When interstitial Pd in Si2CN4 [Aea2] is calculated with r²SCAN, the Bader charge of the Pd atom (defect charge +2) is 0.80 e, the Bader charge of the Pd atom (defect charge +1) is 0.57 e, the Bader charge of the Pd atom (defect charge 0) is 0.21 e, the Bader charge of the Pd atom (defect charge -1) is 0.32 e and the Bader charge of the Pd atom (defect charge -2) is 0.32 e.